First-principles data

| Formula | Symmetry | Functional | Density [g/cm³] | Mean distance to the nearest neighbour [Å] | Lattice constant a [Å] | Lattice constant b [Å] | Lattice constant c [Å] | Mean distance from the Ir site to its 12 nearest neighbours [Å] |
|---|---|---|---|---|---|---|---|---|
| IrCu intermetallic | Pmmn | DFT (PBEsol) | 16.32 | 2.577 | 2.679 | 3.739 | 5.196 | 2.644 |